First-principles data

Task: estimate the r²SCAN+SOC result for conduction electrons in tetragonal KCdSb (P4/nmm) (remark: The undoped crystal's own electrons and holes change the coefficient by 10 μV/K or more up to 10¹⁹ per cm³ at 300 K, up to 10²⁰ at 600 K and up to 10²⁰ at 900 K, and the second set's often at heavier doping and lower temperature too. Those values hang on the gap, and on giving electrons and holes the same relaxation time. r2SCAN usually makes a gap too narrow. HSE06 gives these bands a gap of 0.14 eV).
Answer: absolute Seebeck coefficient S(T = 900 K) at doping level N = 1e+18 cm⁻³ -33 μV/K, absolute Seebeck coefficient S(T = 900 K) at doping level N = 1e+19 cm⁻³ -37 μV/K and absolute Seebeck coefficient S(T = 900 K) at doping level N = 1e+20 cm⁻³ -65 μV/K

Task: estimate the HSE06+SOC result for electrons in Ba2OsH6 (Fm-3m).
Answer: absolute Seebeck coefficient S(T = 900 K) at doping level N = 1e+18 cm⁻³ -788 μV/K, absolute Seebeck coefficient S(T = 900 K) at doping level N = 1e+19 cm⁻³ -590 μV/K, absolute Seebeck coefficient S(T = 900 K) at doping level N = 1e+20 cm⁻³ -391 μV/K and absolute Seebeck coefficient S(T = 900 K) at doping level N = 1e+21 cm⁻³ -190 μV/K